First-principles data

HSE (32% exact exchange) with Kumagai-Oba charge correction predicts that Se incorporated into Al₃₆Ga₇In₅N₄₈ has an energy depth of the (+/−) defect level of 0.181 eV and a photoionization energy of 1.18 eV.

G0W0 from r2SCAN (with r2SCAN's spin-orbit coupling added) gives β-MgMoO₄ [C2/m, No. 12] a theoretical energy of the minimum direct gap above Eg in G₀W₀ with SO coupling of 0.04 eV.

r2SCAN+rVV10 gives the (111) face of CsCl-type ZrRh a work function Φ of 3.36 eV.

HSE06 with spin-orbit coupling gives As2 Sn1 Sr1 [I4/mcm, No. 140] a direct–fundamental bandgap difference ΔEg in HSE06 with SOC of 0.67 eV.